First-principles data

HgZnSeTe (R3m) / PET-MAD-S 1.6 (machine-learned potential) / shear modulus (Hill average) 18.30 GPa / Young's modulus (Hill average) 48.58 GPa / elastic constant C11 74.98 GPa / elastic constant C12 33.20 GPa / elastic constant C13 29.62 GPa / elastic constant C33 87.67 GPa
hexagonal SrZn2Cu3 (P6/mmm, #191) / PET-OMAD-S (machine-learned potential) / shear modulus (Hill average) 33.72 GPa / Young's modulus (Hill average) 88.47 GPa / elastic constant C11 109.9 GPa / elastic constant C12 52.15 GPa / elastic constant C13 60.57 GPa / elastic constant C33 148.9 GPa
monoclinic ScIn3Si4O14 (C2, #5) / SevenNet-l3i5 (machine-learned potential) / shear modulus (Hill average) 62.07 GPa / Young's modulus (Hill average) 163.9 GPa / highest zone-centre vibration of the computed cell 1111 cm⁻¹ / energy of mixing from In2Si2O7 and Sc2Si2O7 in the C2/m structure 3.053 meV/atom
CuGaSSe (P3m1) / PET-MAD-S 1.6 (machine-learned potential) / shear modulus (Hill average) 25.93 GPa / Young's modulus (Hill average) 69.16 GPa / elastic constant C11 100.1 GPa / elastic constant C12 57.02 GPa / elastic constant C13 43.56 GPa / elastic constant C33 137.6 GPa
trigonal CoPtNi (P3m1, #156) / MACE-MPA-0 (machine-learned potential) / shear modulus (Hill average) 99.32 GPa / Young's modulus (Hill average) 258.4 GPa / elastic constant C11 386.7 GPa / elastic constant C12 163.4 GPa / elastic constant C13 127.1 GPa / elastic constant C33 346.2 GPa
cubic Fe6AlInC2 (Fm-3m, #225) / SevenNet-l3i5 (machine-learned potential) / shear modulus (Hill average) 70.29 GPa / Young's modulus (Hill average) 191.9 GPa / highest zone-centre vibration of the computed cell 740.0 cm⁻¹ / energy of mixing from Fe3AlC and Fe3InC in the Pm-3m structure 2.563 meV/atom / Poisson's ratio (Hill average) 0.365 / longitudinal speed of sound in a polycrystal 6.625 km/s
orthorhombic SnSiO4 (Pnc2, #30) / rigid-ion Morse (force field) / shear modulus (Hill average) 106.7 GPa / Young's modulus (Hill average) 266.2 GPa / highest zone-centre vibration of the computed cell 956.5 cm⁻¹ / Poisson's ratio (Hill average) 0.247 / longitudinal speed of sound in a polycrystal 7.572 km/s / transverse speed of sound in a polycrystal 4.388 km/s
HfTiV2O8 (P1) / PET-OMat-S (machine-learned potential) / shear modulus (Hill average) 96.26 GPa / Young's modulus (Hill average) 246.5 GPa / highest zone-centre vibration of the computed cell 756.9 cm⁻¹ / energy of mixing from TiVO4 and HfVO4 in the Pc structure -1.236 meV/atom / Poisson's ratio (Hill average) 0.281 / longitudinal speed of sound in a polycrystal 7.440 km/s
Be2SiGeAs2P2 (P1) / SevenNet-0 (machine-learned potential) / shear modulus (Hill average) 23.17 GPa / Young's modulus (Hill average) 62.48 GPa / highest zone-centre vibration of the computed cell 490.3 cm⁻¹
orthorhombic NaLiS3 (Cmc21, #36) / MACE-MPA-0 (machine-learned potential) / shear modulus (Hill average) 6.35 GPa / Young's modulus (Hill average) 17.18 GPa / highest zone-centre vibration of the computed cell 446.3 cm⁻¹ / Poisson's ratio (Hill average) 0.353 / longitudinal speed of sound in a polycrystal 3.817 km/s / transverse speed of sound in a polycrystal 1.817 km/s
SnS2 (Fd-3m) / SevenNet-l3i5 (machine-learned potential) / shear modulus (Hill average) 20.19 GPa / Young's modulus (Hill average) 51.03 GPa / elastic constant C11 53.17 GPa / elastic constant C12 27.51 GPa / elastic constant C44 27.35 GPa / Poisson's ratio (Hill average) 0.264
tetragonal Ga8AlInAs10 (P-4, #81) / PET-OMat-S (machine-learned potential) / shear modulus (Hill average) 35.63 GPa / Young's modulus (Hill average) 88.73 GPa / highest zone-centre vibration of the computed cell 326.0 cm⁻¹ / energy of mixing from Ga4AlAs5 and Ga4InAs5 in the I-4 structure 2.292 meV/atom
cubic Ge3N4 (I-43d, #220) / DFT (r2SCAN) / shear modulus (Hill average) 112.0 GPa / Young's modulus (Hill average) 284.5 GPa / elastic constant C11 291.4 GPa / elastic constant C12 163.9 GPa / elastic constant C44 163.2 GPa / Poisson's ratio (Hill average) 0.270; vs expt.: Ge3N4 (γ, spinel, Fd-3m): shear modulus 141 GPa (nanoindentation)
orthorhombic Cs2Rb3KBr6 (Cmmm, #65) / DFT (PBE) / shear modulus (Hill average) 6.52 GPa / Young's modulus (Hill average) 16.84 GPa / highest zone-centre vibration of the computed cell 92.51 cm⁻¹ / energy of mixing from CsRbBr2 and RbKBr2 in the P4/mmm structure 6.129 meV/atom / Poisson's ratio (Hill average) 0.291 / longitudinal speed of sound in a polycrystal 2.425 km/s
orthorhombic FePd2Pt (Fmmm, #69) / EAM (force field) / shear modulus (Hill average) 63.22 GPa / Young's modulus (Hill average) 173.6 GPa / highest zone-centre vibration of the computed cell 234.7 cm⁻¹ / energy of mixing from FePd3 and FePt3 in the Pmmm structure 26.32 meV/atom
rhombohedral Sr3CaAl6O13 (R3m, #160) / SevenNet-l3i5 (machine-learned potential) / shear modulus (Hill average) 31.32 GPa / Young's modulus (Hill average) 83.69 GPa / highest zone-centre vibration of the computed cell 855.5 cm⁻¹ / energy of mixing from Ca4Al6O13 and Sr4Al6O13 in the I-43m structure 3.241 meV/atom